Computed values

Rb$_{7}$ZrP$_{4}$ (space group Pmn2$_{1}$) / r²SCAN+rVV10 / per-atom electron population of the occupied Rb(4p) states 6.0 / centroid of the occupied Rb 4p PDOS (E$_{F}$ = 0) -11.93 eV / per-atom electron population of the occupied Zr(4d) states 2.9 / per-atom electron population of the occupied P(3p) states 4.4 / centroid of the occupied P 3p PDOS (E$_{F}$ = 0) -0.89 eV
Fe$_{4}$Pt$_{5}$ (space group I4/mmm) / r2SCAN / shortest Fe–Pt bond length 2.64 Å
Ti$_{4}$PN$_{2}$S (space group P$\bar{6}$m2) / r2SCAN / intraband plasma frequency 3.88 eV / root mean square (RMS) electron velocity on the Fermi surface 4.19 ×10⁵ m/s / ρλ 14.3 ×10⁻¹⁶ Ω m² / minimum plasma frequency 3.67 eV / max. plasma freq. 3.98 eV / resistivity–mean free path product along the best axis 13.6 ×10⁻¹⁶ Ω m²
MnGaCl$_{5}$ (space group C2/c) / r²SCAN + SOC / MAE per unit volume 0.013 MJ/m³ / E$_{MCA}$ 0.015 meV per magnetic atom